First-principles data

Task: estimate the r²SCAN+rVV10 result for Sn3Te2Se (Immm).
Answer: nearest neighbours (Sn–Se) 3.01 Å and nearest neighbours (Sn–Te) 3.13 Å

Task: estimate the r2SCAN result for B2 HoAu.
Answer: nearest neighbours (Ho–Au) 3.08 Å

Task: estimate the r2SCAN result for anhydrous carnotite (KUVO6).
Answer: nearest neighbours (V–O) 1.61 Å, nearest neighbours (U–O) 1.80 Å and nearest neighbours (K–O) 2.71 Å

Task: estimate the r2SCAN result for Ba2HfTiO6 (Fm-3m).
Answer: nearest neighbours (Ti–O) 1.99 Å, nearest neighbours (Hf–O) 2.09 Å and nearest neighbours (Ba–O) 2.89 Å

Task: estimate the r2SCAN result for PdInSb (P4_2/mmc).
Answer: nearest neighbours (Pd–In) 2.81 Å and nearest neighbours (Pd–Sb) 2.81 Å

Q: What does r2SCAN give for Rb2MnMoN4 (C2)?
A: The nearest neighbours (Mn–N) is 1.74 Å, the nearest neighbours (Mo–N) is 1.82 Å and the nearest neighbours (Rb–N) is 2.95 Å.

Q: What does r2SCAN give for La4RhIn3 (P4/mmm)?
A: The nearest neighbours (La–Rh) is 3.09 Å and the nearest neighbours (La–In) is 3.43 Å.

Q: What does r2SCAN give for Ce2MgSi2 (P4/mbm)?
A: The nearest neighbours (Si–Si) is 2.39 Å, the nearest neighbours (Mg–Si) is 2.98 Å and the nearest neighbours (Ce–Si) is 3.07 Å.

Q: What does r²SCAN+rVV10 give for Rb2CuBr2Cl4 (I4/mmm)?
A: The nearest neighbours (Cu–Cl) is 2.26 Å, the nearest neighbours (Br–Br) is 2.36 Å and the nearest neighbours (Rb–Cl) is 3.47 Å.

Task: estimate the r2SCAN result for CaZn3Al2 (P6/mmm).
Answer: nearest neighbours (Zn–Al) 2.60 Å and nearest neighbours (Ca–Al) 3.15 Å

Q: What does r2SCAN give for ZrV2B6 (P6/mmm)?
A: The nearest neighbours (B–B) is 1.69 Å, the nearest neighbours (V–B) is 2.39 Å and the nearest neighbours (Zr–B) is 2.43 Å.

Q: What does r2SCAN give for Cs3Cm(PO4)2 (P-3m1)?
A: The nearest neighbours (P–O) is 1.52 Å, the nearest neighbours (Cm–O) is 2.34 Å and the nearest neighbours (Cs–O) is 2.92 Å.

Q: What does r2SCAN give for Pt5Cu7 (C222)?
A: The nearest neighbours (Cu–Cu) is 2.60 Å and the nearest neighbours (Pt–Cu) is 2.64 Å.

Q: What does r2SCAN give for YbWN3 (C2/c)?
A: The nearest neighbours (W–N) is 1.79 Å and the nearest neighbours (Yb–N) is 2.25 Å.

Task: estimate the r²SCAN+rVV10 result for C14H10Ag2N2O9 (C2/c).
Answer: nearest neighbours (O–H) 0.97 Å, nearest neighbours (C–H) 1.08 Å, nearest neighbours (O–N) 1.23 Å, nearest neighbours (C–O) 1.25 Å, nearest neighbours (C–C) 1.39 Å and nearest neighbours (Ag–O) 2.11 Å

Task: estimate the r²SCAN+rVV10 result for Pt2Te2Se (R-3m).
Answer: nearest neighbours (Pt–Te) 2.59 Å and nearest neighbours (Pt–Se) 2.60 Å